Calculated properties

At the r2SCAN+U+rVV10 level, copper nitrate in P$\bar{1}$ shows a mean spins with what they induce (Cu) of 1 μB. According to r2SCAN, V$_5$Al$_2$H$_2$ in C2/m has an energy of formation of -0.2 eV/atom.